{"compound": "Sr2SnSb2", "space_group": "P4/mbm", "system": "(100) surface, 16.4 Å film", "method": "r²SCAN+SOC", "remark": "doubtful", "workfunction [eV]": 3.05}
{"compound": "MgTi2Ga2(101) slab", "space_group": "P4/mbm", "system": "film 9.2 angstroms in thickness", "method": "PBEsol", "workfunction [eV]": 3.69}
{"compound": "NbPt2Pd6(100) slab", "space_group": "C2/m", "system": "film 11.1 angstroms in thickness", "method": "PBEsol", "workfunction [eV]": 4.83}
{"compound": "Mo2O3", "space_group": "R-3c", "system": "(10-11) surface, 9.7 Å film", "method": "r2SCAN", "workfunction [eV]": 3.94}